{"compound": "K₂Sr(O₂)₂", "space_group": "Ibam", "method": "r2SCAN, of the electrons alone", "RI": 1.622, "optical birefringence": 0.027}
{"compound": "orthorhombic LuGaO₃", "method": "LDA, of the electrons alone, at long wavelengths", "RI": 2.137, "optical birefringence": 0.039}
{"compound": "orthorhombic SrHfO₃", "space_group": "Pnma", "method": "r2SCAN, of the electrons alone, at long wavelengths", "RI": 2.020, "optical birefringence": 0.009}
{"compound": "Li₂ZnSi₄", "space_group": "I-4", "method": "r2SCAN, of the electrons alone", "RI": 4.065, "optical birefringence": 0.001}
{"compound": "Si(BO3)Cl", "space_group": "P-1", "method": "r2SCAN, of the electrons alone", "RI": 1.502, "optical birefringence": 0.016}
{"compound": "CsPF₆", "space_group": "R-3m", "method": "r2SCAN, of the electrons alone", "RI": 1.394, "optical birefringence": 0.014}
{"compound": "Li2HgSc2Te5", "space_group": "R3m", "method": "r2SCAN, of the electrons alone", "RI": 3.136, "optical birefringence": 0.228}
{"compound": "Ac₂MgSiO₆", "space_group": "Fm-3m", "method": "r2SCAN, of the electrons alone, at long wavelengths", "RI": 2.028, "optical birefringence": 0.000}
{"compound": "AlSCl", "space_group": "P3m1", "method": "r2SCAN, of the electrons alone", "RI": 1.875, "optical birefringence": 0.144}
{"compound": "CsNiO₂", "space_group": "C2/m", "method": "PBE+U, of the electrons alone, at long wavelengths", "RI": 1.927, "optical birefringence": 0.791}
{"compound": "CoBC4N4", "space_group": "C2/c", "method": "r2SCAN, of the electrons alone, at long wavelengths", "RI": 3.010, "optical birefringence": 2.330}
{"compound": "ScOBr", "space_group": "Pmmn", "method": "r2SCAN, of the electrons alone", "RI": 1.955, "optical birefringence": 0.215}
{"compound": "zinc-blende BeSe", "space_group": "F-43m", "method": "r2SCAN, of the electrons alone, at long wavelengths", "RI": 2.362, "optical birefringence": 0.000}
{"compound": "M-YTaO₄", "method": "HSE06, of the electrons alone, at long wavelengths", "RI": 2.019, "optical birefringence": 0.116}
{"compound": "SrPb₃S₄", "space_group": "Pm-3m", "method": "r2SCAN, of the electrons alone", "RI": 3.382, "optical birefringence": 0.000}
{"compound": "Ca₂Zr₃O₈", "space_group": "Pm", "method": "r2SCAN, of the electrons alone, at long wavelengths", "RI": 2.078, "optical birefringence": 0.032}